First-principles data

compound & symmetry & case & functional & mean H–Be distance (defect H to 2 Be neighbours) [Å] & mean F–Be distance (defect F to 2 Be neighbours) [Å] \\
\hline
wurtzite BeO & P63mc & F on O's site next to interstitial H, charge 0, Cs symmetry & RPBE at r2SCAN's lattice & 1.384 & 1.584 \\